Simulation summary

When 2H-BaCoO3 in P63/mmc is calculated with PBEsol+U, the strongest infrared line is 466 cm-1, the strongest infrared line's intensity is 1075 km/mol, the total infrared intensity is 3031 km/mol and the highest polar longitudinal frequency is 670 cm-1. When rhombohedral ScBi3S6 in No. 148 is calculated with HSE06 + SOC, the undoped Seebeck coefficient (a, 900 K) is 11 μV/K and the undoped Seebeck coefficient (c, 900 K) is 268 μV/K. We ran r²SCAN + SOC on holes in Ag2Al2Te3S in C2 and found that its Seebeck coefficient at 900 K (doping 1e+18 per cm³) is 697 μV/K, its Seebeck coefficient at 900 K (doping 1e+19 per cm³) is 500 μV/K, its Seebeck coefficient at 900 K (doping 1e+20 per cm³) is 310 μV/K and its Seebeck coefficient at 900 K (doping 1e+21 per cm³) is 150 μV/K. We ran r²SCAN on tetragonal Au2SmSi2 in No. 139 and found that its plasma energy is 5.2 eV, its root mean square Fermi speed is 0.90 ×10⁶ m/s, its states of both spins at Fermi level is 0.24 per eV per atom, its electron phonon coupling lambda is 0.36, its transport electron phonon coupling is 0.37 and its phonon energy below which half of the transport coupling lies is 10 meV.